formula; symmetry; case; functional; remark; result; experimental value
Ta3Mo3C4; P3m1; (0001)-plane biaxial strain: +1.6%, cell clamped out of plane; GGA-PBE; -; "density of states within about 0.4 eV of the Fermi energy 0.485 states/eV per atom; total energy per atom referenced to zero strain 11.73 meV per atom; mean in-plane stress (negative in compression) 9.490 GPa"; -
TiPt7Si8; Pm; -; r²SCAN; -; density of states within about 0.4 eV of the Fermi energy 0.346 states/eV per atom; -
W3Mo5N8; P3m1; -; LDA (VWN); -; density of states within about 0.4 eV of the Fermi energy 0.391 states/eV per atom; -
HfMoSi; Pnma; +3% biaxial strain in the (001) plane; GGA-PBEsol; doubtful: the average over energy may be far from the value at the Fermi level itself, and can even change the other way; density of states within about 0.4 eV of the Fermi energy 0.446 states/eV per atom; -
HfTiVN3; P-3m1; 0% unlike-species pairs, P-3m1 ordering; GGA-PBEsol; -; "density of states within about 0.4 eV of the Fermi energy 0.521 states/eV per atom; total-energy difference E − E(ordered P3m1) 5.688 meV per atom"; -
Ti2V4TaNbSi8; Amm2; under uniaxial strain of -0.8% in the [100] direction; LDA; -; density of states within about 0.4 eV of the Fermi energy 0.629 states/eV per atom; -
Ta3Nb2VN6; P3; (0001)-plane biaxial strain: +2.4%, cell clamped out of plane; r²SCAN; -; "density of states within about 0.4 eV of the Fermi energy 0.146 states/eV per atom; total energy per atom referenced to zero strain 28.11 meV per atom; mean in-plane stress (negative in compression) 16.12 GPa"; -
HfTaC2; P2/m; under uniaxial strain of +3.6% in the [100] direction; GGA-PBE; -; "density of states within about 0.4 eV of the Fermi energy 0.266 states/eV per atom; total energy per atom referenced to zero strain 20.87 meV per atom; uniaxial stress (tension positive) 15.74 GPa"; -
Mn3GaN; P4/mmm; -; AM05; "not the ground state; doubtful: the cells may be in different spin or electronic states, so their differences needn't come from the stated change"; "density of states within about 0.4 eV of the Fermi energy 0.958 states/eV per atom; largest local magnetic moment (spin contribution) 1.666 μ_B"; Mn3GaN (cubic, Pm-3m): ordered moment 2.34 μB (for Mn, 4.2 K)
AlTaSe4; I4_1md; -; r²SCAN; -; density of states within about 0.4 eV of the Fermi energy 0.196 states/eV per atom; -
HfNi12Ga3; P4/mmm; -1% equibiaxial strain in (001); GGA-PBE; doubtful; "density of states within about 0.4 eV of the Fermi energy 0.766 states/eV per atom; spin polarisation of the electronic states near the Fermi level -2.01 %"; -
SrMn2As2; P-3m1; non-spin-polarized; LDA; -; "density of states within about 0.4 eV of the Fermi energy 1.082 states/eV per atom; energy difference ΔE with respect to the ferromagnetically initialised state 126.9 meV per Mn atom"; -
TaNbMo2Al12; Pmmm; under uniaxial strain of -3.6% in the [100] direction; revTPSS; -; density of states within about 0.4 eV of the Fermi energy 0.334 states/eV per atom; -
Ge5Si3C4; Pm; -; PBE+rVV10L; -; density of states within about 0.4 eV of the Fermi energy 0.072 states/eV per atom; -
MnCoNi2; Pmm2; -; LAK; -; "density of states within about 0.4 eV of the Fermi energy 0.530 states/eV per atom; spin polarisation of the electronic states near the Fermi level -49.12 %; largest local magnetic moment (spin contribution) 3.560 μ_B"; -
ZrSn3Te8; R-3m; -; GGA-PBEsol; -; density of states within about 0.4 eV of the Fermi energy 0.623 states/eV per atom; -
Ag11CuSn4; Pmm2; +1.2% biaxial strain in the (001) plane; GGA-PBE; doubtful: the k-mesh, or the interpolation on it, may be too coarse; density of states within about 0.4 eV of the Fermi energy 0.254 states/eV per atom; -
HfNbTi2O8; Pmmm; +1% equibiaxial strain in (001); r²SCAN; -; "density of states within about 0.4 eV of the Fermi energy 0.407 states/eV per atom; total energy per atom referenced to zero strain 3.746 meV per atom; mean in-plane stress (negative in compression) 5.534 GPa"; -
BaSrPt10; P6/mmm; -2% equibiaxial strain in (0001); GGA-PBEsol; -; density of states within about 0.4 eV of the Fermi energy 0.725 states/eV per atom; -
NbW2ReS8; Pmm2; -2.4% equibiaxial strain in (010); LDA; -; density of states within about 0.4 eV of the Fermi energy 0.374 states/eV per atom; -
ZrNbMoN3; P21/m; +2% uniaxial strain along [001]; GGA-PBEsol; -; "density of states within about 0.4 eV of the Fermi energy 0.230 states/eV per atom; total energy per atom referenced to zero strain 5.891 meV per atom; uniaxial stress (tension positive) 9.162 GPa"; -
Mn2Re2O7; Fd-3m; -; GGA-PBEsol; -; "density of states within about 0.4 eV of the Fermi energy 0.743 states/eV per atom; spin polarisation of the electronic states near the Fermi level -3.40 %; largest local magnetic moment (spin contribution) 4.413 μ_B"; -
HfTi3Ge2Si6; P2; -; r²SCAN; -; density of states within about 0.4 eV of the Fermi energy 0.336 states/eV per atom; -
Ti3Mo3C2O4; P-3m1; -; LDA; doubtful: the average over energy may be far from the value at the Fermi level itself, and can even change the other way; density of states within about 0.4 eV of the Fermi energy 0.548 states/eV per atom; -
Ti5HfCN5; Cm; +0.5% uniaxial strain along [100]; BLYP; -; density of states within about 0.4 eV of the Fermi energy 0.374 states/eV per atom; -
Ruddlesden-Popper Sr3Mn2O7; -; -; revPBE; doubtful; "density of states within about 0.4 eV of the Fermi energy 0.200 states/eV per atom; spin polarisation of the electronic states near the Fermi level 73.63 %"; -
ScZnSi; P-6m2; on the lattice of ScAuSi; GGA-PBE; -; "density of states within about 0.4 eV of the Fermi energy 0.497 states/eV per atom; largest normal-mode wavenumber at the simulation cell's Brillouin-zone center 307.8 cm^-1"; -
HfTi3Si4; Pmn2_1; (001)-plane biaxial strain: -1.5%, cell clamped out of plane; LDA; doubtful: the average over energy may be far from the value at the Fermi level itself, and can even change the other way; density of states within about 0.4 eV of the Fermi energy 0.346 states/eV per atom; -
Zr5CuSn3; P63/mcm; +3% uniaxial strain along [0001]; LDA; -; density of states within about 0.4 eV of the Fermi energy 0.839 states/eV per atom; -
ScBN2; Amm2; -; rVV10; -; density of states within about 0.4 eV of the Fermi energy 0.229 states/eV per atom; -
PtSSe; P-3m1; 25% unlike-species pairs, P-3m1 ordering; PBE+D3(BJ); doubtful; density of states within about 0.4 eV of the Fermi energy 0.196 states/eV per atom; -
Cu4BiAs3S4; Pm; -0.8% equibiaxial strain in (001); GGA-PBEsol; doubtful: the average over energy may be far from the value at the Fermi level itself, and can even change the other way; density of states within about 0.4 eV of the Fermi energy 0.132 states/eV per atom; -